DFT results

| formula | system | method | remark | result |
|---|---|---|---|---|
| gaseous BMe2(NSi2H6) | name: (disilylamino)dimethylborane | ωB97M-V//ωB97X-D3(BJ) | - | cation energy change on optimisation from the neutral molecule's geometry -0.97 eV |
| free-standing (0001) film of 4 cation layers cut from hexagonal (P-3m1) La2O3 | indices based on a 3.9 × 3.9 × 6.1 Å unit cell, +2% in-plane biaxial strain, no adsorbates | HSE06 on r2SCAN+rVV10 geometries | not checked against measurements; the k-mesh can miss a band edge | VBM depth below the mean vacuum level of the two faces 6.06 eV; electron affinity averaged over both surfaces 1.05 eV; theoretical E$_{gap}$ (counting any surface states) 5.01 eV |
| the third intermediate in the aqueous cleavage of the Si-O bond of Si(OSiH3)F2-OSiH3 (a cluster model of SiO2) by HF | 6 further explicit waters, etchant at 1 mol/L, associative path; at this point: adduct | ωB97M-V/SMD//B3LYP-D4 | - | Si-O Wiberg bond order (bond to the leaving group) 0.39; IAO-derived charge of the silicon center 1.94 e; leaving-oxygen IAO charge -0.85 e |
| In-segregated Mo(001)/TiN(001) coincidence interface | solute coverage 1 atom per 0.79 nm², 8:9 coincidence cell, 45° rotation, TiN strained -0.7% and -0.7% | GGA-PBEsol | the same calculation in r2SCAN missed its lab check; an idealized interface, with no sites tried inside the TiN | change in Griffith work of interfacial separation per solute atom (Rice-Wang, negative if embrittling), solute on the molybdenum fracture surface -1.35 eV |
| NH2CH2CH2N adsorbed on Al/Ni-terminated NiAl(110) | - | rev-vdW-DF2 | this method missed its lab check | formation energy taking NH$_{3}$(g), CH$_{4}$(g) and H$_{2}$(g) as reference states 1.20 eV |
| the gas-phase dissociation CpH → Cp + H | parent molecule: cyclopentadiene | B2GP-PLYP-D3(BJ)//ωB97X-D3(BJ) | not checked against measurements | bond dissociation energy D_0 3.41 eV |
| a-HfO$_{2}$ with a surface OH coverage of 6.7 per nm² | reaction C2H2N3* + H* → triazole at a full inhibitor layer of 1,2,4-triazole (bound by triazole + OH* → C2H2N3* + H2O; 4.2 per nm²), A = 1.19 nm² per cell | ωB97M-V//r2SCAN+rVV10 | r2SCAN+rVV10 missed its lab check on layers' densities and losses; one patch of a glass that a learned potential made; other bonds change too | energy barrier to reaction 1.42 eV; ΔE$_{r}$ (products adsorbed on the surface) 0.40 eV; ΔE$_{rxn}$ to the separated products 2.17 eV; desorption energy of the gaseous by-product 1.77 eV |
| gaseous AlH(nBu) | name: butylhydridoaluminium | binary-encounter-Bethe (BEB) theory on Hartree-Fock orbitals with an ωB97M-V threshold | not checked against measurements | peak total electron-impact ionisation cross-section 14.7 Å²; position of the maximum in the electron ionisation cross-section 66 eV |